CoAgAl2 (space group I-4m2) / hybrid DFT (HSE06) / theoretical Eg: 0.0 eV
TeSe5 (space group C2), neutral interstitial Te (Te_i), 36-atom cell, Te-rich growth conditions / PBEsol+D3(BJ) (remark: doubtful: it includes the strain energy of another functional's geometry) / defect formation energy: 1.5 eV